DFT results

Compound	Symmetry	Theory	Remark	Result
Mg4P2O	I4/mmm	WC	doubtful	hole mass (harmonic mean over directions) 0.552 m_e
CsSrInBr6	P312	optB88-vdW	doubtful: it relaxed to a cell whose proportions differ from the given one's by over 8%	hole mass (harmonic mean over directions) 4.618 m_e; shear modulus (Hill average) 3.53 GPa; Young's modulus (Hill average) 9.58 GPa; elastic constant C11 24.85 GPa; elastic constant C12 17.61 GPa
Be2CuInS4	I-42m	PBEsol	-	hole mass (harmonic mean over directions) 0.482 m_e; shear modulus (Hill average) 40.79 GPa; Young's modulus (Hill average) 105.8 GPa; elastic constant C11 120.2 GPa; elastic constant C12 64.62 GPa
Ba2TiPdO6	Fm-3m	r2SCAN	doubtful	hole mass (harmonic mean over directions) 2.912 m_e
Ag₃VS₂Se₂	Cmm2	PBEsol	-	hole mass (harmonic mean over directions) 0.636 m_e; shear modulus (Hill average) 11.18 GPa; Young's modulus (Hill average) 29.59 GPa; Poisson's ratio (Hill average) 0.324; longitudinal speed of sound in a polycrystal 3.013 km/s
Sr2GaNbO6	I4/m	r2SCAN	doubtful	hole mass (harmonic mean over directions) 1.445 m_e
ordered Mg₀.₅Hg₀.₅S₀.₇₅Se₀.₂₅	R3m	PBEsol	doubtful: the gap is so narrow that the bands may be inverted	hole mass (harmonic mean over directions) 0.166 m_e
Cd5HgSe2Te4	C2	r2SCAN+D3(BJ)-ATM	-	hole mass (harmonic mean over directions) 0.180 m_e; energy of mixing from Hg3SeTe2 and Cd3SeTe2 in the I-4m2 structure 5.564 meV/atom
PdPtSn₂S₈	P1̄	r2SCAN+rVV10	-	hole mass (harmonic mean over directions) 0.653 m_e
Al₄SeS₃Cl₄	P1	rMS-RPBEl	-	hole mass (harmonic mean over directions) 2.086 m_e
PbGeO₄	I4₁md	r2SCAN	-	hole mass (harmonic mean over directions) 1.525 m_e
ordered Sr₀.₇₅Ca₀.₂₅S	Pm3̄m	SG4	-	hole mass (harmonic mean over directions) 0.488 m_e; shear modulus (Hill average) 35.55 GPa; Young's modulus (Hill average) 87.58 GPa; elastic constant C11 125.6 GPa; elastic constant C12 18.86 GPa; elastic constant C44 26.93 GPa